First-principles data

P at the symmetric Σ11 (332)[1-10] tilt GB in face-centered cubic Cu, solute coverage of 0.83 nm⁻²
functional: RPBE
remark: the same calculation in r2SCAN missed its lab check
E_seg at the most stable site (reference: most stable site in bulk Cu, negative = bound): -0.51 eV